DFT results

- grain boundary diffusion of Si in bcc Mo along the Σ3(111)[1-10] symmetric tilt boundary: r2SCAN (remark: this method missed its lab check) activation energy including any defect formation (along [1-10]) 1.97 eV, activation energy including any defect formation (along [11-2]) 1.97 eV, activation energy in the easiest direction minus the bulk's -2.27 eV, activation energy in the easiest direction minus the bulk's, plus the segregation energy -3.23 eV
- magnesium monoxide in Fm-3m, titanium–vacancy defect pair (TiMg–VMg), charge +1, spin 1/2, about Cs symmetry, nucleus: O with 5 Mg at 2.01 to 2.05 Å, 3.05 Å from the atom with the most spin: HSE06 (remark: HSE06, which gave the structure, may spread the hole too far) principal ¹⁷O hyperfine value (smallest in size) 2.81 MHz, principal ¹⁷O hyperfine value (middle in size) 2.81 MHz, principal ¹⁷O hyperfine value (largest in size) -17.0 MHz, core-polarization part of the isotropic ¹⁷O hyperfine coupling 5.40 MHz
- Ir(MeCp)(cod) adsorbed on Ir(211) precovered with 7.7 CO per nm², 1.82 nm² cell, cod: 1,5-cyclooctadiene: optB88-vdW//rev-vdW-DF2 (remark: the same calculation in rev-vdW-DF2 missed its lab check on clean surfaces) adsorption energy (negative if bound) -1.41 eV
- TiC in Fm-3m, Sn migration by the vacancy mechanism, on C's site, paired with a vacancy of C: RPBE on r2SCAN geometries (remark: the same calculation in r2SCAN missed its lab check) activation energy of diffusion at a fixed vacancy concentration 2.51 eV